Calculated properties

crystal & symmetry & system & functional & remark & result \\
\hline
amorphous HfO2 with 6.7 F per nm² & - & C atom (bonded to 3 H and C; 0.6 Å above the adsorbate-free surface's top heavy atom; one of 2 alike) of intact adsorbed AlEt3, coverage 0.84 per nm² & r2SCAN on r2SCAN+rVV10 geometries & one small patch, and a learned potential made the glass; the surface is metastable, as it has a lower form & initial-state Bader charge of C (no core hole) 0.01 e; QTAIM charge of C in the presence of the core hole, including the hole's charge -1.09 e; adsorbate Bader electron gain in the core-hole state (overstates charge transfer) 0.12; CLS_max − CLS_min for C 1s over like atoms (initial state) 0.47 eV \\
gaseous GaMe2(NHMe) & - & name: dimethyl(methylamido)gallium & binary-encounter-Bethe (BEB) theory on G0W0 levels//ωB97X-D3(BJ) & not checked against measurements & total ionization cross section at an incident electron energy of 70 eV 15.6 Å²; total ionization cross section at an incident electron energy of 100 eV 15.2 Å²; total ionization cross section at an incident electron energy of 200 eV 12.2 Å²; total ionization cross section at an incident electron energy of 500 eV 7.39 Å²; total ionization cross section at an incident electron energy of 1000 eV 4.58 Å² \\
interstitial H near the interface of amorphous La2O3 on amorphous HfO2 & - & 0.7 Å into the amorphous La2O3 from interface 1, bonded to 1 O at charge +1, bonded to 1 Hf + 2 La at charge -1 & hybrid DFT (HSE06) & one site in one model & total spin magnetisation in charge state 0 1 μB; length of the shortest bond formed by the H atom, with Hf, charge state 0 2.190 Å; IAO charge of the H atom, charge state 0 -0.04 e; largest local magnetic moment by Hirshfeld analysis, on O, charge state 0 0.42 μB \\
amorphous InGaO_x (In/Ga = 1/1) & - & In atom (neighbours O at 2.06, 2.08, 2.09, 2.13 and 2.18 Å; nearest metal Ga at 3.00 Å; 5.25 Å from the defect) at an O vacancy holding one H (charge 0; as H on metal; the missing O was bonded to 1 In and 2 Ga; nearest metals Ga at 1.8 Å, In at 2.1 Å, Ga at 2.8 Å, In at 3.5 Å and Ga at 3.7 Å) & HSE06 on r2SCAN geometries & not checked against measurements; a learned potential made the glass; it may ionize in a larger cell; this method's Ga and In couplings were 30 to 70% too small in two measured radicals; the isotropic part lacks core polarization; this form is never the stable one in HSE06 & ¹¹⁵In isotropic hyperfine coupling constant 84.0 MHz; ¹¹⁵In A-tensor principal value (smallest by absolute value) 82.0 MHz; ¹¹⁵In hyperfine coupling tensor principal component (intermediate in magnitude) 83.0 MHz; principal hyperfine parameter Aii of ¹¹⁵In (largest in magnitude) 87.0 MHz \\
gas-phase protolysis Ru(CH3)Cp(CO)2 + HCOOH → Ru(HCOO)Cp(CO)2 + CH4 & - & - & r2SCAN-D4//ωB97X-D3(BJ) & the same calculation in ωB97M-V missed its lab check on transition metals' reaction enthalpies & ΔH_rxn at 298 K -60.5 kJ mol⁻¹ \\
amorphous GaZnO_x (Ga/Zn = 1/1) & - & H atom (of a hydroxyl; nearest O at 1.015 and 1.55 Å; its O has Zn at 2.01 Å (which has 3 O), Ga at 2.03 Å (4 O), Zn at 2.07 Å (4 O)) at interstitial H (charge -1; as a hydroxyl; nearest metals Zn at 2.4 Å, Zn at 2.5 Å, Ga at 2.6 Å, Zn at 2.7 Å and Ga at 2.9 Å) & LAK on r2SCAN geometries & such values missed their lab check, which had only other elements; a learned potential made the glass; metals trap two of the electrons & C_Q (e²qQ/h) of ²H 0.157 MHz; asymmetry parameter of the nuclear quadrupole interaction 0.03 \\
hexagonal La₂O₃ & P-3m1 & copper-for-lanthanum substitution, charge +2, spin 1, about C1 symmetry, nucleus: La with 7 O at 2.29 to 2.70 Å, 2.69 Å from the atom with the most spin & r2SCAN on HSE06 geometries & a lower, rearranged state exists & atomic spin population (Voronoi partitioning) 0.011 electrons \\
CHF₃ adsorbate on the clean (111) surface of nickel & - & coverage 1.20 per nm², intact & rev-vdW-DF2 & the same calculation in r2SCAN+rVV10 missed its lab check & E_slab+ads − E_slab − E_ads,free -0.17 eV \\
shorted PbTiO₃-based FeCAP (P4mm phase, (001) orientation) with Cr(001) electrodes & - & 17 cation planes thick, ending in PbO, bcc Cr strained to fit the film, abrupt single-domain model & r2SCAN+rVV10 & this method missed its lab check; carriers spilled into the film in r2SCAN+rVV10, so barriers and fields reflect a pinned band edge, not the interface; electrons in the film probably pin an interface's barrier; includes any change in the interface's bonding & change in electron Schottky barrier height on polarization reversal (P away from minus toward the electrode) -0.17 eV \\
Si₃N₄ on polar Al₀.₂₅Ga₀.₇₅N surfaces & - & N atom (bonded to 2 Al at 1.83 to 1.84 Å and 2 Ga at 1.91 to 2.20 Å; 2.5 Å from the defect's centre; 1.5 Å into the Al0.25Ga0.75N from the interface at the N face (000-1) of Al0.25Ga0.75N) at an N vacancy (charge -1; 3.3 Å into the Al0.25Ga0.75N from the interface at the N face (000-1) of Al0.25Ga0.75N) in a stack & HSE06 ΔSCF & atoms' shifts narrowly missed their lab check; one small model of the interface & N 1s core-level shift relative to the mean binding energy inside defect-free Al₀.₂₅Ga₀.₇₅N -1.41 eV \\
MgZnO₂ (Pmc21) with 12.5% of the Mg sites occupied by Nb (2.6×10²¹ cm⁻³) & - & ordered alloy, periodic array of neutral dopants, at the undoped r2SCAN lattice, no spin-orbit coupling & TASK on r2SCAN geometries & not checked against measurements & rigid-band Fermi level above the CBM of the pristine host at the same electron density 1.484 eV; D(EF) for rigid bands of the pure host at matched electron density 3.4e+21 per eV per cm³ \\
amorphous In-Ga-Zn-O (In:Ga:Zn = 1:3:6) & - & O atom (bonded to 4 Zn; 2.89 Å from the defect) at an O vacancy holding one H (charge +1; as H on metal; the missing O was bonded to 1 In, 1 Ga and 2 Zn; nearest metals Zn at 1.9 Å, Zn at 2.0 Å, Ga at 2.4 Å, In at 2.4 Å and Zn at 2.9 Å) & LAK on r2SCAN geometries & such values missed their lab check; a learned potential made the glass & ¹⁷O quadrupole coupling C_Q (eQV_zz/h) 1.81 MHz \\